Li2SrSnS4 (I-42m) / DD-r2SCANH with spin-orbit coupling / excess of the smallest direct bandgap over the fundamental bandgap at the DD-r2SCANH level: 0.00 eV
K4Ti2(PO4)F9 (P21/c) / DD-r2SCANH / excess of the smallest direct bandgap over the fundamental bandgap at the DD-r2SCANH level: 0.00 eV
LaYAl2O6 (Pmn21) / DD-r2SCANH with spin-orbit coupling / excess of the smallest direct bandgap over the fundamental bandgap at the DD-r2SCANH level: 0.00 eV
CdGa2Se2S2 (C2) / DD-r2SCANH with spin-orbit coupling / excess of the smallest direct bandgap over the fundamental bandgap at the DD-r2SCANH level: 0.00 eV
MgWO4·H2O (C2/c) / DD-r2SCANH with spin-orbit coupling / excess of the smallest direct bandgap over the fundamental bandgap at the DD-r2SCANH level: 0.00 eV
YOBr (Pmmn) / DD-r2SCANH with spin-orbit coupling / excess of the smallest direct bandgap over the fundamental bandgap at the DD-r2SCANH level: 0.03 eV
Cd2GeI6 (R-3m) / DD-r2SCANH with spin-orbit coupling / excess of the smallest direct bandgap over the fundamental bandgap at the DD-r2SCANH level: 0.19 eV
Mo3O2S7 (Amm2) / DD-r2SCANH with spin-orbit coupling / excess of the smallest direct bandgap over the fundamental bandgap at the DD-r2SCANH level: 0.00 eV